First-principles data

SrPuV2O8 [I-4m2]
functional: r2SCAN meta-GGA
ab-plane effective electron mass: 11 m0
electron m* (∥ c): 17 m0

tetragonal Gd2O2ICl [No. 99]
functional: r²SCAN+rVV10
ab-plane effective electron mass: 3.4 m0

monoclinic CaGe7N10 [No. 7]
functional: r2SCAN meta-GGA
effective electron mass m*e (∥ [101]): 0.28 m0
effective electron mass at 20° to the [10−1] direction: 0.30 m0
me* along b: 0.32 m0

rhombohedral UI2F [No. 160]
functional: r²SCAN+rVV10
ab-plane effective electron mass: 0.77 m0
electron m* (∥ c): 1.9 m0

LaTaN3 [C2/m]
functional: r2SCAN meta-GGA
electron effective mass in a direction tilted 7 degrees from the perpendicular to the ab plane: 2.4 m0
me* perpendicular to that axis: 0.95 m0

kieserite-type MgSeO4·H2O [C2/c]
functional: r2SCAN meta-GGA
electron effective mass in a direction tilted 2 degrees from the perpendicular to the ab plane: 0.61 m0
me* perpendicular to that axis: 0.54 m0

tetragonal K2BeGeSe4 [No. 82]
functional: r²SCAN+rVV10
ab-plane effective electron mass: 3.8 m0
electron m* (∥ c): 1.3 m0

hexagonal WMo2S6 [No. 187]
functional: r²SCAN+rVV10
ab-plane effective electron mass: 0.50 m0
electron m* (∥ c): 5.4 m0

monoclinic LaGd3S6 [No. 11]
functional: r2SCAN meta-GGA
me* along b: 0.48 m0
electron effective mass in a direction tilted 11 degrees from the perpendicular to the ab plane: 0.95 m0
electron m* at 11° relative to the a axis: 1.5 m0

monoclinic CrO3 [No. 15]
functional: r²SCAN+rVV10
electron effective mass in a direction tilted 7 degrees from the perpendicular to the ab plane: 6.5 m0
electron m* at 7° relative to the a axis: 18 m0

orthorhombic NiV2O6 [No. 38]
functional: r²SCAN+U
me* along b: 1.9 m0
electron effective mass along the a axis: 2.2 m0
electron m* (∥ c): 26 m0

C16H13NO3S [P-1]
functional: r²SCAN+rVV10
effective electron mass at 18° to the c direction: 6.8 m0
effective electron mass at 21° to the [1−11] direction: 25 m0
effective electron mass at 17° to the [11−1] direction: 39 m0

rhombohedral Na3In3IrO8 [No. 166]
functional: r2SCAN meta-GGA
ab-plane effective electron mass: 1.2 m0

monoclinic CaCuTeO5 [No. 15]
functional: r2SCAN meta-GGA
electron m* at 16° relative to the a axis: 3.7 m0
electron effective mass in a direction tilted 16 degrees from the perpendicular to the ab plane: 7.7 m0
me* along b: 8.2 m0

triclinic C10H11NO4 [No. 2]
functional: r²SCAN+rVV10
effective electron mass at 13° to the [1−10] direction: 11 m0
effective electron mass at 27° to the [111] direction: 23 m0
effective electron mass at 13° to the [11−1] direction: 35 m0

triclinic C16H14N2O10 [No. 2]
functional: r²SCAN+rVV10
effective electron mass at 5° to the [110] direction: 2.4 m0
effective electron mass at 7° to the [1−10] direction: 4.0 m0
electron effective mass in a direction tilted 5 degrees from the perpendicular to the ab plane: 18 m0